Computed values

SOGGA run on ScHg2AgSe4 (space group I-42m) finished: mean electron mass = 0.16 m_e
rMS-RPBEl run on RuMnCo2Sc2Ge4 (space group C222) (remark: not the ground state; doubtful: it includes the strain energy of another functional's geometry) finished: energy of formation = -0.51 eV/atom
rVV10 run on HfMoS3Te (space group P3m1), at 4 GPa (remark: without LO-TO splitting) finished: top optical phonon = 422 cm-1
rSCAN run on AlCu (space group Pm-3m), (001)-plane biaxial strain: +2.4%, cell clamped out of plane finished: density of states within about 0.2 eV of the Fermi level = 0.316 states/eV per atom, mean Fermi velocity = 9.076 10⁵ m/s, mean in-plane stress, positive in tension = 4.854 GPa